Simulation summary

bare Co(0001) surface, surface Co atom (bonded to 9 Co, and to N of the adsorbate; 0.2 Å above the adsorbate-free surface's top heavy atom) beside the adsorbed product of the step aniline → NHPh* + H* (aniline dissociates at a bond to H), coverage 1.19 per nm² by RPBE ΔSCF on r²SCAN+rVV10 geometries (remark: its lab check passed, but had no case like this; its calibration, in a metal, may not carry over; the product may have lower forms; about the mean of a spin-split line) => Co 2p3/2 core-level binding energy relative to EF (calibrated against one experimental peak) 778.21 eV